{"formula": "tetragonal lead(II) titanate", "sg": "P4mm, no. 99", "case": "O-site Cl (ClO), on the 1b site with 1 Ti neighbours at a mean 1.76 Å", "xc": "DD-RSH-CAM", "remark": "this method missed its lab check on levels", "emission linewidth at 300 K for hole capture by the 0 charge state [eV]": 0.70}
{"formula": "otherwise H-covered Si(001)-2×1", "case": "band of the symmetric Ge-Si stretch of Si bonded to two Cl and two Ge (mixed with the symmetric Si-Cl stretch of Cl bonded to Si; motion of the slab's own bonds; one mode per cell) at the reacting site after the step SiCl2(g) → SiCl2* (at the two atoms of one dimer (bare Ge and bare Ge)), 2.4 nm² cell", "xc": "rev-vdW-DF2", "remark": "the product may have lower forms; less sure, as it couples to atoms that were held", "harmonic frequency [1/cm]": 285}